amorphous InGaZnO4, O atom (bonded to 2 In, 1 Ga and 1 Zn; 2.98 Å from the defect) at an O vacancy holding one H (charge +1; as H on metal; the missing O was bonded to 2 Ga and 1 Zn; nearest metals Ga at 1.8 Å, Zn at 1.8 Å, Ga at 2.9 Å, Zn at 3.8 Å and Ga at 3.9 Å)
functional: r²SCAN
remark: not checked against measurements; a learned potential made the glass; without the cell's charged background, about 0.2 eV higher per unit of positive charge; with the core hole its sign may differ
initial-state O 1s binding energy relative to the average for oxygen in the defect-free film: 0.31 eV
O 1s binding energy shift in the initial-state approximation, relative to the same atom without the defect: 0.07 eV

amorphous In-Ga-Zn-O (In:Ga:Zn = 3:1:1), O atom (neighbours Ga at 1.81 Å (which has 4 O), In at 2.08 Å (6 O), In at 2.17 Å (5 O)), quenched structure 4, no defects
functional: r²SCAN
remark: not checked against measurements; a learned potential made the glass
initial-state O 1s binding energy relative to the average for oxygen in the defect-free film: -0.21 eV

amorphous In-Zn oxide (In:Zn = 1:2), O atom (bonded to 2 In and 2 Zn; 2.62 Å from the defect) at interstitial H (charge -1; as a hydroxyl; nearest metals Zn at 2.5 Å, Zn at 2.5 Å, Zn at 2.6 Å, Zn at 2.6 Å and In at 2.7 Å)
functional: r²SCAN
remark: not checked against measurements; a learned potential made the glass; it may ionize in a larger cell; metals trap two of the electrons, and in HSE06 such forms are almost never as stable as charge +1; without the cell's charged background, about 0.2 eV higher per unit of positive charge; with the core hole its sign may differ
initial-state O 1s binding energy relative to the average for oxygen in the defect-free film: -0.04 eV
O 1s binding energy shift in the initial-state approximation, relative to the same atom without the defect: -0.16 eV

amorphous In-Ga-Zn-O (In:Ga:Zn = 1:3:2), O atom (bonded to 3 Ga; 3.50 Å from the defect) at interstitial H (charge +1; as a hydroxyl; nearest metals Ga at 2.5 Å, Ga at 2.6 Å, In at 2.9 Å, In at 3.3 Å and Zn at 3.5 Å)
functional: r²SCAN
remark: not checked against measurements; a learned potential made the glass; without the cell's charged background, about 0.2 eV higher per unit of positive charge; with the core hole its sign may differ
initial-state O 1s binding energy relative to the average for oxygen in the defect-free film: -0.45 eV
O 1s binding energy shift in the initial-state approximation, relative to the same atom without the defect: 0.30 eV